The F-Hf pair (FO–HfAl) in α-Al2O3 [R-3c] (charge +1, spin 1/2, about C1 symmetry, nucleus: Al with 6 O at 1.84 to 2.00 Å, 3.61 Å from the atom with the most spin) was studied in DD-PBE0 on HSE06 geometries, where its ²⁷Al quadrupolar coupling constant equals -4.19 MHz and its spin-up minus spin-down electron count in the atom's Voronoi cell equals 0.004 electrons. The Ti-Zr pair (TiAl–ZrAl) in w-AlN (charge 0, spin 1, about Cs symmetry, nucleus: Al with 4 N at 1.86 to 1.89 Å, 5.46 Å from the atom with the most spin, mean of 2 alike) was studied in r2SCAN on HSE06 geometries (remark: the ground state is unsure), where its ²⁷Al quadrupolar coupling constant equals -1.99 MHz and its spin-up minus spin-down electron count in the atom's Voronoi cell equals 0.005 electrons.